Calculated properties

Calculations on a (410)-oriented surface of InPd4Mn3 (space group Pmma) with r2SCAN yield a WF of 4.51 eV.
With r2SCAN, we obtain for the (110) surface of Fe13Si2 (space group P-1) a WF of 4.35 eV.
With r2SCAN, we obtain for a (112)-oriented surface of MnNb2B4 (space group Immm) a WF of 4.31 eV.
Calculations on a (310)-oriented surface of Fe4Nb4TaP4 (space group I4/m) with r2SCAN yield a WF of 4.18 eV.
Calculations on a (110)-oriented surface of PtPd2Zr (space group Cmcm) with r2SCAN yield a WF of 4.91 eV.
With r2SCAN, we obtain for a (107)-oriented surface of Al2GaIr4 (space group I4/mmm) a WF of 5.14 eV.
Calculations on a (100)-oriented surface of PdNb3 (space group Pm-3n) with r2SCAN yield a WF of 4.09 eV.
Calculations on a (001)-oriented surface of VLi2N2 (space group P4_2/nmc) with r2SCAN yield a WF of 2.64 eV.